DFT results

one additional Br atom incorporated in an amorphous Ti35Si22N43 matrix, in one cell, at the highest saddle of the easiest endless path, with nearby atoms Ti 2.40, Ti 2.42, Ti 2.44, N 2.57, Ti 2.59, N 2.71, Ti 2.74 Å away, without zero-point energy | RPBE on rescaled r2SCAN geometries (remark: not checked against measurements; a saddle's energy may be too low, if the glass itself settled; for H in metallic glasses such barriers are mostly above the measured ones; a learned potential made the glass) | overall activation barrier per atom for permeation from Br2 in the gas phase: 4.80 eV
amorphous InGaO_x (In/Ga = 2/1), O atom (bonded to 3 In and 1 Ga at 1.89 to 2.44 Å), defect-free, quenched sample 6 | LAK on r2SCAN geometries (remark: such values missed their lab check; a learned potential made the glass) | C_Q(¹⁷O): -2.64 MHz
substitutional Sb at the Si dangling-bond site (three N neighbours) near the interface between Si3N4 and the polar faces of Al0.25Ga0.75N, 5.1 Å into the amorphous Si3N4 from interface 2, the N face, (000-1), of Al0.25Ga0.75N against Si3N4 | HSE (remark: one site in one model; this method missed its lab check) | trap energy E_T − E_V for the -1/-2 transition, with respect to the Al0.25Ga0.75N valence band: 3.58 eV
amorphous GaZnO_x (Ga/Zn = 1/5), O atom (neighbours Ga at 1.88 Å (which has 4 O), Zn at 1.97 Å (4 O), Zn at 2.01 Å (3 O), Zn at 2.03 Å (4 O); 3.19 Å from the defect) at an O vacancy (charge +2; the missing O was bonded to 2 Ga and 1 Zn; nearest metals Zn at 2.3 Å, Ga at 2.9 Å, Ga at 2.9 Å, Zn at 3.0 Å and Zn at 3.2 Å), 1 eV broadening, energy scale calibrated to ZnO's measured peak | r2SCAN with half a core hole (remark: such values missed their lab check; a learned potential made the glass; includes a lasting rearrangement of the glass) | oxygen K-edge photoabsorption onset (defined by σ reaching 0.25 Mb): 532.31 eV | centroid energy of the O K-edge absorption spectrum between 528 and 548 eV: 539.11 eV | energy of the 1st of 4 peaks in the oxygen K-edge X-ray absorption spectrum: 534.2 eV | O K-edge absorption peak energy (2nd of 4 peaks): 536.5 eV | photon energy at the 3rd of 4 O K-edge absorption maxima: 538.5 eV | location of the 4th of 4 maxima in the O K-edge absorption cross-section: 540.5 eV
hydroxylated α-Al2O3(0001), with 15.3 bridging OH per nm², reaction O-TiCl3* + H2O → O-TiCl2(OH)* + HCl (co-reactant's ligand exchange; following O-H* + TiCl4 → O-TiCl3* + HCl; the grafted Ti is bonded to one O and two OH of the surface), 1.37 nm² cell | transition-state theory on RPBE//r2SCAN+rVV10 (remark: r2SCAN+rVV10 missed its lab check on barriers) | log10(k/s⁻¹) from the adsorbed state at 300 °C: 4.4 | log10(k/s⁻¹) from the adsorbed state at 400 °C: 5.5
the aqueous cleavage of the Si-Si bond of Si(SiH3)2F-SiH3 (a cluster model of silicon) by HF with H3O⁺, 3 further explicit waters, etchant at 1 mol/L, its parts already together, associative path | LC-ωPBE-D3(BJ)/SMD//B3LYP-D4 (remark: this method missed its lab check) | G(reactant complex) − G(separated reactants) at 25 °C: 33.1 kJ mol⁻¹ | ΔG of the adduct intermediate with respect to the separate reactants at 25 °C: 58.0 kJ mol⁻¹ | Gibbs free energy of TS2 (Si–Si cleavage with 3 H transfers) relative to the separated reactants at 25 °C: 147.9 kJ mol⁻¹ | product-complex free energy at 25 °C, referenced to the free reactants: -61.5 kJ mol⁻¹
amorphous InGaZnO4 of low density (5.53 g/cm³), O atom (neighbours Zn at 1.87 Å (which has 3 O), Ga at 1.88 Å (4 O), In at 2.01 Å (5 O); 4.05 Å from the defect) at an O vacancy holding one H (charge 0; as H on metal; the missing O was bonded to 2 In, 1 Ga and 1 Zn; nearest metals Ga at 1.8 Å, In at 2.0 Å, In at 2.5 Å, Zn at 2.6 Å and In at 3.2 Å) | LAK on r2SCAN geometries (remark: a learned potential made the glass; this form is never the stable one in HSE06) | N_s↑ − N_s↓ in the atom's PAW sphere: 0.005 electrons | p-orbital spin population in the atom's PAW sphere: 0.067 electrons
cubic platinum (Fm-3m), kink in the B step (close-packed, with a triangular microfacet) on the (111) surface, unreconstructed, from the vicinal (17 19 9) surface with kinks 12.5 Å apart and terraces 8.0 Å wide | RPBE on rescaled PBEsol geometries (remark: the same calculation in r2SCAN+rVV10 missed its lab check; not converged with the slab's thickness or the k-mesh) | formation energy per kink: 261 meV | estimated mean separation of thermally excited kinks (25 °C, independent-kink approximation): 3500 nm | estimated mean separation of thermally excited kinks (200 °C, independent-kink approximation): 83 nm | estimated mean separation of thermally excited kinks (400 °C, independent-kink approximation): 13 nm
non-crystalline GeSe, reaction Ge-Ge + NH3 → Ge-NH2 + H-Ge of one molecule with one Ge-Ge bond, at one 2.6 Å bond picked as typical, with the attacked Ge bonded to 3 Se and 1 Ge, and the leaving Ge to 2 Se and 1 Ge at angles of 94° and 103° to the bond, with the molecule beside it, before it reacts | r2SCAN+rVV10 (remark: a learned potential made the glass; other bonds change too) | distance d between the Ge at the site of attack and the leaving Ge: 2.61 Å | separation between the Ge under attack and the incoming molecule's N: 3.90 Å | separation between the incoming molecule's N and the transferred H: 1.02 Å | distance between the leaving-group germanium and the transferring hydrogen: 3.06 Å
Ir(111) (clean surface), C atom (bonded to 3 H and Al; C-Al 1.94 Å) of intact adsorbed AlHMe2, coverage 0.98 per nm² | r2SCAN ΔSCF on r2SCAN+rVV10 geometries (remark: its lab check passed, but had no case like this; at best metastable, as a reacted form is lower) | C 1s core-level binding energy (CLBE, Fermi-level reference, aligned to one measured peak): 283.23 eV
WBr5(g) + 5/2 HCOOH(g) → W(s) + 5/2 CO2(g) + 5 HBr(g) | ωB97M-V with measured sublimation enthalpies (remark: this method missed its lab check) | ΔH(298 K) of reaction: -0.39 eV
cubic Ga3AlP4 (P-43m), Rh at the Al position (Rh_Al), an ordered alloy | r2SCAN with HSE06 band edges (remark: a charge may not be stable; a further charge may be stable) | highest stable defect charge state: 2 e | lowest value of q among the stable charge states: -2 e
Al at the coincidence boundary between Ru (0001) and TiN (001), one solute atom per 1.01 nm², matched at 16:11 surface cells, rotated by 4.3°, TiN strained by 3.1% and -0.2% | r²SCAN (remark: not checked against measurements; an idealized interface, with no sites tried inside the TiN) | surface segregation energy, substitutional solute in bulk Ru to the TiN fracture surface, negative if bound: 1.66 eV
Ta(NtBu)(NEt2)3 adsorbed on 4H-SiC(0001), with one H on each top Si atom, coverage 0.64 per nm², intact | ωB97M-V//r2SCAN+rVV10 (remark: not checked against measurements) | binding energy to the surface (negative if bound): -1.00 eV
hexagonal Ti2AlN (P63/mmc), O trapped at a vacancy of N, O next to 6 Ti | r²SCAN | shortest O-Ti interatomic distance: 2.11 Å | O offset from the closest perfect-lattice N position (a vacancy): 0.00 Å
hydroxylated hexagonal La2O3(0001), with 10.0 OH per nm², intact adsorbed MoF6, coverage 0.83 per nm² | r2SCAN on r2SCAN+rVV10 geometries (remark: one of several forms of this termination; the surface is metastable, as it has a lower form; a bond of the surface opens) | adsorption-induced vacuum level shift ΔE_vac (relative to the surface without adsorbate): 1.45 eV
H_i near the a-HfO2/a-In2O3 interface, 0.6 Å into the amorphous In2O3 from interface 1, bonded to 1 O at charge +1, bonded to 2 Hf + 1 In at charge -1 | HSE (remark: one site in one model; a metastable level; this method missed its lab check; includes rebonding) | mass-weighted structural difference between the equilibrium geometries in charge states 0 and -1: 20.6 amu^½ Å
baddeleyite-type hafnia, Al–Zr defect pair (Al_Hf–Zr_Hf), charge 0, spin 1/2, about C1 symmetry, nucleus: O with 1 Al at 1.85 Å and 2 Hf at 2.04 to 2.13 Å, 2.65 Å from the atom with the most spin | r2SCAN on HSE06 geometries (remark: a lower, rearranged state exists; in a test radical the isotropic part was over 25% off the all-electron value) | ¹⁷O A_iso: -10.5 MHz | ¹⁷O anisotropic hfi parameter (A∥ − a)/2: -9.46 MHz
aqueous [Zn(C6H12NO4)(H2O)2]⁺, distorted octahedral, singlet, ligand bound by 2 alcohol OH, 1 amine N and 1 carboxyl O, protonated at coordinated alcohol O ×2; ligand, in any protonation state: bicinate | ωB97M-V/SMD//B3LYP-D4 with no outer waters | Zn–O(carboxy) WBI: 0.14 | Wiberg index of the zinc–amine nitrogen bond: 0.12 | WBO for the Zn–alcohol OH bond of the ligand: 0.09 | smallest Wiberg bond order among the Zn–OH2 bonds: 0.10 | maximum Zn–OH₂ Wiberg bond index: 0.12
diamond (Fd-3m) with 1.56% of the C atoms replaced by In (2.8×10²¹ cm⁻³), periodic array of neutral dopants, at the undoped r2SCAN lattice, no spin-orbit coupling | TASK on r2SCAN geometries (remark: not checked against measurements; its carriers are neither clearly free nor bound; the valence band edge is ill-defined) | calculated mean energy of the lowest minority-channel dopant-induced gap band relative to the valence-band maximum: 0.34 eV | calculated bottom of the lowest minority-spin impurity band in the gap, above the valence band edge: 0.04 eV | calculated maximum energy of the lowest minority-spin defect band in the gap above the valence band edge: 1.23 eV | occupancy of the lowest minority-spin impurity band in the band gap: 97 % | share on In of the lowest minority-spin impurity band in the gap: 27 % | fraction of the lowest minority-spin in-gap impurity band localized on the neighbors of In: 37 %
polar Pca2₁ Hf0.5Zr0.5O2 containing La on 12.5% of cation sites together with compensating O-site vacancies on 3.12% of O sites, (111) film at +2% biaxial strain, one quasi-random Hf14Zr14La4O62 cell, uniform polarization reversal with oxygen crossing the cation planes, through Pbcm | HSE06 on r2SCAN+rVV10 geometries (remark: not checked against measurements; the polar phase is strongly distorted; includes an atom's hop to another site) | switching barrier E_b: 202.0 meV per formula unit
Sc-doped, O-deficient tetragonal HfO2 (P42/nmc) with Sc on 6.25% of cation sites and compensating vacancies on 1.56% of O sites, clamped to the polar phase's (111) plane at -1% biaxial strain, in its own lowest orientation, one quasi-random Hf30Sc2O63 cell | r2SCAN+rVV10 (remark: the tetragonal cell is distorted, and is tetragonal only on average) | mean bond distance of Sc to its bonded neighbours: 2.139 Å
aluminum nitride, Re at the Al position (Re_Al), charge +2, spin 1, about C3v symmetry, nucleus: N with 3 Al at 1.96 Å and 1 Re at 1.97 Å, 1.97 Å from the atom with the most spin | r2SCAN on HSE06 geometries | ¹⁴N NQCC: 1.48 MHz | site spin magnetisation (Voronoi-cell integration): 0.126 electrons
TaF5/Al-terminated Al3Ta(110) with an I precoverage of 2.9 nm⁻², 1.4 nm² cell | rev-vdW-DF2 (remark: an adsorbed state may be short-lived) | Bader net charge Q_ads: -2.27 e | ΔΦ_ads: 0.11 eV | highest harmonic vibrational frequency of the adsorbate: 586 cm⁻¹